Simulation summary

PBEsol gives rhombohedral Mg2Sc3GaO8 (R-3m, No. 166) (remark: doubtful) a directional harmonic mean hole mass ⟨1/mh*⟩⁻¹ of 1.167 m_0.
HSE06 predicts that WO3 (Pbcn) (at 8 GPa) has a lattice parameter a of 7.187 angstrom, a cell length b of 7.497 angstrom, a lattice constant c of 7.277 angstrom, a D_calc of 7.855 g cm⁻³, a mean distance to the closest neighbouring atom of 1.774 angstrom and a distance from oxygen to the closest atom in its first coordination shell of 1.751 angstrom. Measurements on WO3 (rhombic, Pbcn) at ambient pressure find a density of 7.16 g/cm³.
HSE06+D3 predicts that monoclinic C7H8S (P21, No. 4) (pressure: 4 GPa) has a longest H bond length in the first coordination shell of 1.347 angstrom and a volume change of -20.04 %.
r²SCAN predicts that Zr2CoPtCu2Ga2 (P-4m2) (remark: doubtful: the cell is unstable against strain in DFT) has a C11 of 176.7 GPa, a C12 of 156.7 GPa, a C13 of 154.2 GPa, a C33 of 181.1 GPa and a C44 of -39.80 GPa.
r²SCAN gives Pd4Al (I4/m) an electronic DOS in a window of about ±0.2 eV centered on the Fermi energy of 0.517 states/eV per atom.
PBEsol predicts that NaLuTe2 (R-3m) has a calculated lowest direct band-gap energy E_dir of 2.236 eV.
HISS predicts that orthorhombic Ga6AlAsSb6 (Imm2, No. 44) has a calculated bandgap energy of 1.3 eV.
r²SCAN predicts that orthorhombic Pb2ZrSnO6 (Pmm2, No. 25) ((001) biaxial strain, ε = +2%) has an electron band mass of 0.36 m_0.
HSE06 predicts that tetragonal ordered TiNi2Al0.5Ga0.5 (P4/mmm, No. 123) (remark: doubtful: it relaxed to a cell whose proportions differ from the given one's by over 8%; without LO-TO splitting) has a top zone-centre optical mode of 319 1/cm.
DD-RSH-CAM gives orthorhombic Mg3OSe2 (Immm, No. 71) a calculated bandgap energy of 2.4 eV.
PET-OMat-S (machine-learned potential) gives Hf5Ga3 (P4/mmm) (remark: doubtful: it relaxed to a cell whose proportions differ from the given one's by over 8%) a C44 of 67.62 GPa, a Hill-averaged Poisson ratio of 0.385, a longitudinal sound speed in the polycrystalline material of 3.561 km/s, a speed of sound (shear waves, polycrystal) of 1.542 km/s and a Debye temperature derived from elastic moduli of 192.2 K.
HSE12 gives monoclinic VSnPtSe6 (Cm, No. 8) (opposite spins on successive (110) layers) a magnetic moment per atom of 0.0 μB/atom.
SevenNet-l3i5 (machine-learned potential) gives Ga4AlN2As3 (R3m) (+1% uniaxial strain along [1-100]) a cell volume per atom of 18 Å³/atom.
LDA gives hexagonal SnSSe (P63mc, No. 186) ((0001) biaxial strain, ε = +3%) a frequency of the lowest Γ-point optical mode (negative values denote imaginary frequencies) of 28.27 1/cm.
MVS gives hexagonal HfMnGaC (P-6m2, No. 187) (nonmagnetic calculation) an electronic DOS in a window of about ±0.2 eV centered on the Fermi energy of 0.882 states/eV per atom.
r²SCAN predicts that Zn3CdGa2N2O4 (P1) has an electron band mass of 0.16 m_0.
PBEsol gives tetragonal NaBaCdAs (P4/nmm, No. 129) a D_calc of 5.019 g cm⁻³, a mean distance to the closest neighbouring atom of 3.265 angstrom, a lattice parameter a of 5.390 angstrom, a lattice constant c of 7.919 angstrom and an As-site bond length averaged over the 8 nearest neighbours of 3.198 angstrom.
r²SCAN gives cubic Mn3Pt (Pm-3m, No. 221) (collinear up-up-down state) a magnetic moment per atom of 0.8 μB/atom.
PBEsol predicts that tetragonal Ni2CuIn (P4/mmm, No. 123) has a K0 of 164 GPa.
SCAN+rVV10 predicts that rhombohedral AmSb (R-3m, No. 166) has an electronic DOS in a window of about ±0.4 eV centered on the Fermi energy of 2.241 states/eV per atom and a maximum site-projected spin moment of 6.603 μ_B.
MS-PBEl predicts that monoclinic HfSnSe2Te2 (Cm, No. 8) (remark: doubtful: it includes the strain energy of another functional's geometry) has an E_f of -0.6 eV per atom.
HSE06 gives monoclinic C4H7BrINTe2 (Cc, No. 9) (uniaxial strain ε = -1% along [001]) a lattice parameter a of 18.55 angstrom, a cell length b of 6.516 angstrom, a lattice constant c of 13.21 angstrom, a D_calc of 3.003 g cm⁻³, a mean distance to the closest neighbouring atom of 1.472 angstrom and a distance from hydrogen to the closest atom in its first coordination shell of 1.085 angstrom.
SCAN+rVV10 gives triclinic Fe4As3PSe4 (P1, No. 1) (P1 ordered phase, 40% dissimilar pairs) (remark: doubtful: it includes the strain energy of another functional's geometry) an E_f of -0.3 eV per atom.
rev-vdW-DF2 gives monoclinic CuP2WSe6 (C2, No. 5) (remark: doubtful: a missing or small moment may come from starting with too little spin, or none) an E_f of 0.0 eV per atom.